HSE06 gives a Si vacancy with added 4 H near the interface of pseudomorphic Si0.75Ge0.25 on Si(001) (distance from interface 1 into the Si0.75Ge0.25: 3.4 Å) (remark: one site in one model; not checked against measurements) a binding energy (positive if bound) relative to 4 separate atoms of interstitial H 8.3 Å into the Si0.75Ge0.25 (Fermi level at mid-gap of Si0.75Ge0.25) of 8.87 eV and a binding energy (positive if bound) relative to 4 separate atoms of interstitial H 8.3 Å into the Si0.75Ge0.25 (Fermi level at the CBM of Si0.75Ge0.25) of 6.17 eV.